compound, space group, system, theory, result
LaBa24O25, "I4/m, no. 87", -, SCAN, energy of formation -2.8 eV per atom
SrIr4Ga3Bi, P4/nmm, -, "r2SCAN, for its lowest face", surface energy 0.30 J/m²; work function 2.27 eV
Al4InN5, "Cmc21, no. 36", -, DFT-r2SCAN, net moment 0.0 μB per atom
NiCaSi, "Pnma, no. 62", -, DFT-PBEsol, energy of formation -0.6 eV per atom
Mo2KO5, "C2/m, no. 12", (100)-oriented surface, DFT-r2SCAN, work function 1.8 eV
AcSBr, "R-3m, no. 166", -, r2SCAN+rVV10, net moment 0.0 μB per atom
Zr5Si2C2N6, R-3m, -, DFT-r2SCAN, energy of formation -1.4 eV per atom
Zn5MgO6, "P63cm, no. 185", -, DFT-HSE06, energy of formation -1.7 eV per atom